{"formula": "PdP2S4", "sg": "P2_1/c", "case": "without spin polarization", "xc": "r2SCAN+rVV10", "density ρ [g/cc]": 3.44, "cohesive energy [eV atom⁻¹]": 3.62}